Simulation summary

In₂AlSb₃ (Pmmn) was studied in HISS, where its computed band gap equals 0.00 eV.

Within HSE, a Sc atom occupying a Ti lattice site (ScTi) (site 2 of 2) in Sr₂Ti₃O₈ (C2/m) (1 in every 6 substituted) is found to have a computed widest DOS gap near the Fermi level EF of 3.737 eV, a computed highest occupied to lowest unoccupied eigenvalue gap of 0.000 eV, a net magnetic moment of the simulation cell (spin only) of 1 μB and a highest spin magnetic moment among all atomic sites of 0.234 μB.

Within r²SCAN+rVV10, W substituting for Si in orthorhombic SiS2 (Ibam) (1 in 16) is found to have a lattice parameter along the a axis of 5.515 Å, a lattice parameter b of 9.585 Å, a unit-cell parameter c of 5.566 Å, a ⟨d⟩ from the doped site to its 4 NNs of 2.262 Å and a relative change in volume per atom of 0.859 %.

A neutral Sn vacancy (VSn) in SnGePbSi₅ (Cm) (32-atom cell, chemical potentials of the pure elements) was studied in TPSS (remark: doubtful: it includes the strain energy of another functional's geometry), where its defect formation energy equals 1.10 eV.

The neutral Sr self-interstitial (Srᵢ) in SrInBi₂ (P4/mmm) (32-atom simulation cell) was studied in r²SCAN+SOC, where its average DOS within approximately ±0.4 eV of the Fermi level equals 0.431 states/eV per atom.

A neutral Ni-on-Co antisite in NiCo2Te4 (I41/amd) (28-atom cell, from the pure elements) was studied in DFT-LDA (remark: doubtful: it includes the strain energy of another functional's geometry), where its defect formation energy equals 0.02 eV.

Within MACE-MPA-0 (machine-learned potential), Ag₈Al₃ (C2/m) is found to have a volume per atom of 17.1 Å3/atom.

a (010)-oriented Sc₃Ag₂Ga₄ surface (C2/m) (d_slab = 8.8 Å) was studied in HISS, where its work function φ equals 4.20 eV.

a (101)-oriented ZrAu surface (P4/mmm) (d_slab = 9.8 Å) was studied in HSE (remark: doubtful: it includes the strain energy of another functional's geometry), where its surface energy per unit area equals 1.53 J m-2.

Within DFT-LDA, the (100) surface of Ca2Mg5Y (I4/mmm) (8.0 Å film) is found to have a work function φ of 3.45 eV.

Within vdW-DF2, a S atom occupying an O lattice site (SO) (next to 4 Cd) in MgCd₄O₅ (I4̄) (1 in every 20 substituted) is found to have a computed widest DOS gap near the Fermi level EF of 0.238 eV and a computed highest occupied to lowest unoccupied eigenvalue gap of 0.238 eV.

Neutral Ag on the As site (AgAs) (site 2 of 2) in Ba₈AgAs₅ (I4̄) (28-atom cell, chemical potentials of the pure elements) was studied in MACE-MPA-0 (machine-learned potential), where its defect formation energy equals 2.10 eV.